The reaction Hf(NMe2)4 → HfC8H24N4(H)* (in which the surface's O-H bond parts, with what it took from the surface in brackets; Hf(NMe2)4 = tetrakis(dimethylamido)hafnium) at a full inhibitor layer of benzoic acid (bound by PhCOOH + OH* → C7H5O2* + H2O; 5.0 per nm²), less one molecule per cell, on amorphous HfO2 surface bearing 6.7 OH groups per nm² (1.19 nm² cell) was studied in r²SCAN+rVV10 (remark: not checked against measurements; from a constrained structure, not a true saddle; one patch of a glass that a learned potential made), where its apparent barrier (transition state vs. separated reactants) equals 0.60 eV and its barrier height measured from the adsorbed state equals 1.36 eV.

The reaction HfCl4 → HfCl3* + Cl* at a full inhibitor layer of 1,3-dimethylimidazol-2-ylidene (bound by IMe → C5H7N2* + ½ H2; 3.4 per nm²) on W(110) (clean surface) (1.48 nm² cell, gas at 10 Pa) was studied in transition-state theory on r²SCAN+rVV10 (remark: not checked against measurements; from a constrained structure, not a true saddle; the inhibitors move aside, over an unknown barrier; the top may be a constrained point on the way into the layer; with estimated vibrations), where its log₁₀ of the forward reaction rate per surface site (s⁻¹) at 250 °C, back reaction ignored equals 0.4.